According to r²SCAN+rVV10, HfBa2S4 [I4/mmm, #139] has a magnetization M of 0.00 μB per atom.

According to r²SCAN+rVV10, defect chalcopyrite Ga2CdTe4(102) surface has a surface energy γ of 0.50 J/m².

At the DFT (r2SCAN) level, Mn2Cd3Te5 [I-4m2, #119] shows a formation energy from the elements of -0.57 eV atom⁻¹.

According to DFT (r2SCAN), AlGaMgTe4 [I-4, #82] has a bulk modulus B of 30 GPa.

According to r²SCAN+U, VY3O6 [Cmc2_1, #36] has a bulk modulus B of 145 GPa.

At the DFT (r2SCAN) level, Co7Ti4Si6 [Im-3m, #229] shows a minimum over directions of the r2SCAN phonon-limited resistivity ρ at 300 K of 169.16 μΩ cm, a ratio of the largest to the smallest principal resistivity calculated with r2SCAN of 1.00, a r2SCAN electron-phonon resistivity at 77 K in the Ziman approximation of 15.94 μΩ cm, a temperature coefficient of the phonon-limited resistivity at 300 K in r2SCAN of 0.402 % per K, an electron transport lifetime τ_tr at 300 K (Drude model, r2SCAN) of 11.9 fs and a r2SCAN plasma frequency of 1.56 eV.

According to DFT (PBEsol), rock-salt HfC [Fm-3m, #225] has a calculated band gap of 0.00 eV.

According to DFT (r2SCAN), Ag2Ga2TeS3 [C2] has a ρ of 5.10 g/cm³, an energy above the convex hull of competing phases of 25 meV/atom and an E_coh per atom of 3.35 eV atom⁻¹.

According to DFT (r2SCAN), pyrite-type RhSe2 [Pa-3, #205] has a formation energy from the elements of -0.46 eV atom⁻¹.

At the DFT (r2SCAN) level, Mn2RhGe3 [Cmmm] shows a V/N of 16.0 A^3/atom.

At the r²SCAN+U level, Mn8Ba8O21 [Pm, #6] shows a calculated smallest direct gap of 1.52 eV and a calculated energy gap including spin-orbit interaction of 1.51 eV.

According to Eliashberg theory (on r²SCAN's linear response, with PBEsol's spin-orbit correction), PtNiSi2 [P2_1/m, #11] has a product λ⟨ω²⟩ of EPC constant and mean square phonon frequency in r2SCAN, with any SOC correction of 273 meV² and a logarithmic average phonon frequency ω_log of 19.1 meV.

At the DFT (r2SCAN) level, Cu13Pd3 [Amm2, #38] shows a ρ of 9.77 g/cm³, an energy above the convex hull of competing phases of 13 meV/atom, an E_coh per atom of 4.00 eV atom⁻¹ and a density of states at the Fermi level of 0.29 per eV per atom.

According to a calculation of effective masses (r²SCAN on HSE06's structure, without spin-orbit coupling), Mg3SeS2 [Cc, #9] has a splitting between the spin-up and spin-down conduction band minima of 0.00 eV, an energy of the next band above the CBM at the same k-point, relative to the CBM of 1.64 eV, a closest approach in energy of the top valence band to the next lower band around the VBM of 0.01 eV, a lowest hole effective mass in any crystal direction of 0.82 m_0, a hole effective mass in the heaviest direction of 5.90 m_0 and an energy separation between the VBM and the opposite-spin valence band edge of 0.00 eV.

According to G₀W₀@r²SCAN, MoTi3N4 [Pm-3m, #221] has a G0W0 electron lifetime at 2 eV of 3.4 fs, an electron IMFP at 2 eV (G0W0) of 0.7 nm, an electron IMFP at 5 eV (G0W0) of 0.4 nm, a quasihole lifetime at 2 eV from one-shot GW of 3.6 fs and an inelastic scattering length of holes at 2 eV in the G0W0 approximation of 2.94 nm.

According to r²SCAN, of the electrons alone, at long wavelengths, zinc-blende CaSe has a Δn of 0.000 and a refractive index n of 1.911. Measurements on CaSe (B1, Fm-3m) find a refractive index of 2.274 (at 589 nm).

According to r²SCAN+rVV10, Bi3GeS6 [Cmc2_1, #36] has a ρ of 5.92 g/cm³, an energy above the convex hull of competing phases of 100 meV/atom, an E_coh per atom of 3.35 eV atom⁻¹ and a density of states at the Fermi level of 0.42 per eV per atom.

According to DFT (r2SCAN), the (103) surface of ThFe2Ge2 [I4/mmm] has a surface energy γ of 1.15 J/m².

According to DFT (r2SCAN), In4SrLi(010) surface [Cmcm, #63] has a surface energy γ of 0.53 J/m².

At the Boltzmann equation in PET-MAD, on a structure that the potential relaxed and DFT didn't level, Mg2GaPN4 [Pc] (temperature: 300) shows a relative coherence contribution to the lattice thermal conductivity at 300 K (BTE, machine-learned potential) of 0.53 %, a four-phonon scattering fraction for heat-carrying phonons at 300 K (BTE, MLIP) of 2.1 %, a MFP below which phonons contribute 50% of κ_lat at 300 K (ML potential, BTE) of 189.9 nm, a MLIP lattice thermal conductivity in the a direction at 300 K from the phonon BTE of 35.21 W/m-K, a lattice thermal conductivity along the b axis at 300 K from the Boltzmann transport equation with a machine-learning potential of 38.76 W/m-K and a κ_L,c(300 K) from MLIP + phonon BTE of 40.02 W/m-K.

According to DFT (r2SCAN), Ag5Sc [C2/m, #12] has a ρ of 9.10 g/cm³, an energy above the convex hull of competing phases of 62 meV/atom, an E_coh per atom of 3.16 eV atom⁻¹ and a density of states at the Fermi level of 0.54 per eV per atom.

According to DFT (r2SCAN), L21 InZrAu2 has a magnetization M of 0.00 μB per atom.

At the QSGW level, orthorhombic VInO4 shows a calculated band gap of 6.36 eV.

According to Boltzmann equation in the hybrid HSE06, chalcopyrite ZnGeP2 [I-42d, #122] (temperature: 300, grain: 20) has a direction-averaged lattice thermal conductivity κ_lat at 300 K from the HSE06 phonon BTE of 40.77 W/m-K, a lowest principal lattice thermal conductivity (LTC) at 300 K from an HSE06 phonon BTE calculation of 40.13 W/m-K, a ratio of κ_L along the most conductive direction to that along the least conductive at 300 K (Boltzmann transport, HSE06) of 1.05, an avg. phonon linewidth/frequency (300 K, BTE, HSE06) of 0.73 %, a κ_C/(κ_P + κ_C) at 300 K (phonon BTE, HSE06) of 0.45 % and a HSE06 mean lattice thermal conductivity κ_lat at 300 K including boundary scattering in 20 nm grains of 4.41 W/m-K. In the lab, it shows a thermal conductivity of 36 W/(m K) (chalcopyrite, single crystal).